We ran r2SCAN+rVV10 on the reaction HfCp(NMe2)3 → Hf(C5H5)(NMe2)2* + NMe2* (HfCp(NMe2)3 = (cyclopentadienyl)tris(dimethylamido)hafnium) at a full inhibitor layer of thiophene (bound by thiophene → C4H3S* + ½ H2; 4.7 per nm²) on clean Cu(111) (1.48 nm² supercell) (remark: not checked against measurements; from a constrained structure, not a true saddle; the inhibitors move aside, over an unknown barrier) and found that its apparent activation energy relative to the separated reactants is 3.07 eV, its activation energy Ea referenced to the adsorbed state is 3.77 eV and its ΔETS = ETS(with inhibitor) − ETS(without inhibitor), best site on each surface is 3.85 eV.
When the reaction [C6H5O]* + HfCl4 → Cl* + [C6H5O]HfCl3 at a full inhibitor layer of phenol (bound by phenol + OH* → C6H5O* + H2O; 4.1 per nm²) on amorphous SiO₂ with 4.1×10¹⁴ OH/cm² (1.45 nm² supercell) is calculated with r2SCAN+rVV10 (remark: not checked against measurements; one patch of a glass that a learned potential made; the slab has a lower form), the apparent activation energy relative to the separated reactants is 1.78 eV, the activation energy Ea referenced to the adsorbed state is 2.33 eV, the reaction energy with the products still adsorbed, referenced to the separated reactants is 0.15 eV and the overall energy change of reaction from isolated reactants to isolated products is 0.73 eV.
We ran optB88-vdW//r2SCAN+rVV10 on the reaction MoCl5 → MoCl4* + Cl* at a full inhibitor layer of octylphosphonic acid (bound by OctPO3H2 → PC8H18O3* + ½ H2; 5.0 per nm²), less one molecule per cell, on clean TiN(100) (1.78 nm² supercell) (remark: not checked against measurements; an unconfirmed saddle) and found that its apparent activation energy relative to the separated reactants is -1.05 eV and its ΔETS = ETS(with inhibitor) − ETS(without inhibitor), best site on each surface is 4.02 eV.
When the reaction O-H* + HfCp(NMe2)3 → O-Hf(C5H5)(NMe2)2* + HNMe2 (HfCp(NMe2)3 = (cyclopentadienyl)tris(dimethylamido)hafnium) at a full inhibitor layer of acetic acid (bound by AcOH + OH* → C2H3O2* + H2O; 6.7 per nm²), less one molecule per cell, on amorphous HfO₂ with 6.7×10¹⁴ OH/cm² (1.19 nm² supercell) is calculated with HSE06-D3(BJ)//r2SCAN+rVV10 (remark: not checked against measurements; a surface atom is drawn up, over an unknown barrier; from a constrained structure, not a true saddle; one patch of a glass that a learned potential made; the inhibitors move aside, over an unknown barrier; the top may be a constrained point on the way into the layer), the apparent activation energy relative to the separated reactants is 1.33 eV and the ΔETS = ETS(with inhibitor) − ETS(without inhibitor), best site on each surface is 3.08 eV.